Calculated properties

With LAK on r2SCAN geometries, we obtain for a metal with a share of the trapped electrons at an O vacancy holding one H (charge -1; with two electrons trapped on metals) in a-InGaZnO4 at a low density of 5.24 g/cm³ (remark: such values missed their lab check; a learned potential made the glass; some sites may ionize in a larger cell; most sites are probably less stable than at charge +1) a ⁶⁷Zn QCC magnitude (C_Q), avg. of 11 sites where the metal is Zn of 21.6 MHz, a minimum absolute nuclear quadrupole coupling constant C_Q of zinc-67 among 11 sites where that atom is zinc of 9.1 MHz, a max abs(C_Q) of ⁶⁷Zn over 11 sites where the atom is Zn of 47.0 MHz, a SD (1σ) of abs(C_Q) for ⁶⁷Zn over 11 Zn sites of 11.2 MHz, a mean abs(C_Q) of ⁶⁷Zn over 3 sites coordinated by 2 O and 1 H of 27.0 MHz and an average of abs(C_Q) for zinc-67 over the 7 sites where it is bound to 3 O of 15.7 MHz.
With r2SCAN meta-GGA, we obtain for the nearest metal to an H on metal at an O vacancy holding one H (charge +1) in amorphous In-Zn oxide (In:Zn = 1:5) (remark: such values missed their lab check; a learned potential made the glass; some sites include a lasting rearrangement of the glass) a ⁶⁷Zn QCC magnitude (C_Q), avg. of 18 sites where the metal is Zn of 16.1 MHz, a minimum absolute nuclear quadrupole coupling constant C_Q of zinc-67 among 18 sites where that atom is zinc of 7.5 MHz, a max abs(C_Q) of ⁶⁷Zn over 18 sites where the atom is Zn of 25.9 MHz and a SD (1σ) of abs(C_Q) for ⁶⁷Zn over 18 Zn sites of 4.9 MHz.